Computed values

crystal, case, functional, remark, ΔG of the product complex vs. separated reactants (25 °C) [kJ/mol]
cleavage of the Si–Ge bond by aqueous OH⁻ in the SiH2(GeH3)-GeH3 cluster model of SiGe, "no further explicit waters, etchant at 1 mol/L, associative path", LC-ωPBE-D3(BJ)/SMD//B3LYP-D4, "this method missed its lab check; with so few waters the separated reactants lie too high, so the etchant seems too reactive", -68.1